* C12H8O4S4 (C2221), +2.4% biaxial strain in the (001) plane, other dimensions held: rVV10 electron effective mass 2.10 m₀
* Sr2Ca2Sb2Se (I4/mmm), on the lattice of Ba2Ca2Sb2Se: DFT (LDA) electron effective mass 0.09 m₀
* ZrSnPtS6 (P3m1), +1% biaxial strain in the (0001) plane: revTPSS electron effective mass 0.60 m₀
* FrRb2SbTe4 (I-42m): DFT-r2SCAN electron effective mass 0.56 m₀
* LiMgFeO3 (Imm2), -1.5% uniaxial strain along [001]: DFT-r2SCAN electron effective mass 3.07 m₀
* In2PbZnCl6 (R-3): DFT-r2SCAN (remark: doubtful) electron effective mass 0.47 m₀
* Cu2HgTiS4 (I-42m), +1.5% uniaxial strain along [100]: DFT-PBEsol electron effective mass 0.65 m₀
* Cs2PbZn2S4 (C2/m), +1.6% biaxial strain in the (001) plane, other dimensions held: DFT-r2SCAN electron effective mass 0.51 m₀
* B4NP2As (Pm): GAM electron effective mass 0.52 m₀
* WS2 (P-6m2): rVV10 electron effective mass 0.64 m₀
* Ba5Hf4O13 (I4/mmm), -1% uniaxial strain along [001]: DFT-r2SCAN electron effective mass 0.51 m₀
* BaLa2O4 (Cmcm), +1.5% uniaxial strain along [100], other dimensions held: DFT-r2SCAN electron effective mass 0.77 m₀
* titanium(II) chloride (TiCl2) (Fmm2), +1% biaxial strain in the (010) plane: HSE06+D3 (remark: doubtful) electron effective mass 1.07 m₀
* FeTeCl7 (P1), at 8 GPa: rev-vdW-DF2 (remark: doubtful) electron effective mass 3.19 m₀
* silicon dioxide (SiO2) (P6322), -2.4% uniaxial strain along [0001], other dimensions held: r²SCAN+D4 electron effective mass 0.57 m₀ [measured: SiO2 (amorphous): electron mass 0.5 m_e (film, tunnelling effective mass, thermally grown thin oxide, Fowler-Nordheim tunnelling)]
* C6H7FO3 (P1), at 1 GPa: HSE06+D3 electron effective mass 2.24 m₀